DFT results

Task: estimate the HSE06 result for Sc$_2$GaAl$_2$N$_5$ (R3m) (in the Sc$_2$InAl$_2$N$_5$ lattice).
Answer: calculated electronic band gap 1.84 eV

Q: What does MACE-MPA-0 (machine-learned potential) give for TiRuRhGe (F-43m)?
A: The atomic volume is 14.2 Å³/atom.

Task: estimate the PBEsol result for CsNaS (P4$_2$/mmc).
Answer: hole conductivity effective mass (directional harmonic mean) 1.708 mₑ

Task: estimate the PBEsol result for Sc$_2$YN$_3$ (P-3m1) (remark: without LO-TO splitting).
Answer: highest optical phonon frequency at Γ 615 cm-1

Task: estimate the HSE06+D3(BJ) result for tetradymite-type Bi$_2$Te$_2$Se.
Answer: atomic volume 30.6 Å³/atom

Task: estimate the vdW-DF-cx result for Sc$_2$PdRh (P4/mmm).
Answer: density of states within about 0.2 eV of the Fermi energy 0.561 states/eV per atom and average Fermi velocity 5.249 10⁵ m/s

Task: estimate the PET-OMat-S (machine-learned potential) result for InAl$_4$P$_2$Sb$_3$ (R3m) (P = 4 GPa).
Answer: frequency of the lowest Γ-point optical mode (negative values denote imaginary frequencies) 32.53 cm-1

Task: estimate the PET-OMAD-S (machine-learned potential) result for Cu2CdSiSe2Te2 (Fmm2).
Answer: compression modulus 59 GPa

Q: What does Stillinger-Weber (force field) give for Cd$_3$HgS$_2$Se$_2$ (R3m)?
A: The atomic volume is 26.3 Å³/atom.

Q: What does r2SCAN give for Ir$_3$Pd$_3$Ge$_2$Si (P-6)?
A: The density of states within about 0.2 eV of the Fermi energy is 0.605 states/eV per atom.

Q: What does optB86b-vdW give for Li$_2$TlAsS$_4$ (I-42m) (remark: doubtful: it includes the strain energy of another functional's geometry)?
A: The formation energy from the elements is -0.75 eV per atom.

Q: What does PET-OMat-S (machine-learned potential) give for HfRh$_2$Zn (Immm)?
A: The atomic volume is 15.4 Å³/atom.

Q: What does mBEEF give for Ba$_2$Au$_2$CoO$_2$Se$_2$ (I4/mmm)?
A: The density of states within about 0.2 eV of the Fermi energy is 0.247 states/eV per atom, the DOS spin polarization near E$_F$ is -79.33 % and the highest spin magnetic moment among all atomic sites is 2.444 μB.

Q: What does vdW-DF-cx give for SnSi$_7$ (R3) (in the GeSi$_7$ lattice)?
A: The density of states within about 0.2 eV of the Fermi energy is 0.106 states/eV per atom.

Task: estimate the PBE0 result for InAl$_3$Sb$_4$ (I-42m).
Answer: calculated electronic band gap 2.22 eV

Q: What does PBEsol give for Ca$_2$PtBi$_3$ (R32)?
A: The density of states within about 0.4 eV of the Fermi energy is 0.474 states/eV per atom, the isotropic shear modulus μ (Hill approximation) is 12.02 GPa, the polycrystalline Young's modulus (Hill) is 33.30 GPa, the highest Gamma-point phonon wavenumber of the calculated cell is 191.6 cm-1, the Poisson's ratio (Voigt–Reuss–Hill average) is 0.386 and the v$_L$ (polycrystal) is 2.703 km/s.

Task: estimate the HISS result for MgScS2 (R-3m).
Answer: elastic-constant Debye temperature T$_D$ 559.0 K

Task: estimate the PBEsol result for MgHgZn2Se4 (P3m1).
Answer: atomic volume 24.8 Å³/atom

Task: estimate the LDA result for PtPdNi$_2$Si$_2$ (P4mm).
Answer: density of states within about 0.2 eV of the Fermi energy 0.147 states/eV per atom

Task: estimate the r2SCAN result for InAlN$_2$ (P3m1) (under biaxial strain of -0.5% in the (11-20) plane).
Answer: cell length a 3.300 Å, c-axis length 5.429 Å, density 5.484 g/cm3, average nearest-neighbor distance ⟨d$_{NN}$⟩ 1.945 Å, smallest first-neighbour distance of indium 2.093 Å and first-shell In bond distance (max.) 2.177 Å

Task: estimate the LDA result for Al$_4$N$_3$P (P3m1) (in the Ga$_4$N$_3$P lattice).
Answer: density of states within about 0.2 eV of the Fermi energy 0.054 states/eV per atom

Task: estimate the PBEsol result for BeCd3S4 (I-42m).
Answer: frequency of the lowest Γ-point optical mode (negative values denote imaginary frequencies) 61.17 cm-1, average high-frequency dielectric constant 6.160, n$_{avg}$ (long-wavelength limit, mean over directions) 2.482 and linear birefringence (e-ray index minus o-ray index) -0.024

Task: estimate the r2SCAN result for VP4 (C2/m).
Answer: cell length a 9.994 Å, cell parameter along the b axis 3.205 Å, c-axis length 5.141 Å, density 3.725 g/cm3, average nearest-neighbor distance ⟨d$_{NN}$⟩ 2.247 Å and β (conventional cell) 108.8 deg

Task: estimate the PBEsol result for Pb$_4$S$_3$Te (R3m).
Answer: frequency of the lowest Γ-point optical mode (negative values denote imaginary frequencies) 19.70 cm-1